[SCAN+rVV10] ScAsS4 [I-4]: hole mass (harmonic mean over directions) = 1.472 m_e
[rev-vdW-DF2] oxygen difluoride [#62], at p = 6 GPa (remark: doubtful): hole mass (harmonic mean over directions) = 3.522 m_e
[vdW-DF2] Pb5ZnSe6 [C2/m]: hole mass (harmonic mean over directions) = 0.328 m_e
[GLLB-SC] BeCd4S5 [I-4]: hole mass (harmonic mean over directions) = 0.449 m_e
[DFT (r2SCAN)] BaAu2HfSe4 [I222]: hole mass (harmonic mean over directions) = 0.614 m_e, shear modulus (Hill average) = 8.97 GPa, Young's modulus (Hill average) = 24.38 GPa, Poisson's ratio (Hill average) = 0.358, longitudinal speed of sound in a polycrystal = 2.359 km/s
[mBJ] LiNCO [#160] (remark: doubtful): hole mass (harmonic mean over directions) = 2.458 m_e
[DFT (LDA)] Li2CdSiS2Se2 [C2]: hole mass (harmonic mean over directions) = 1.288 m_e
[r2SCAN+D3(BJ)] carbon dioxide [#205], at p = 1 GPa (remark: doubtful): hole mass (harmonic mean over directions) = 3.973 m_e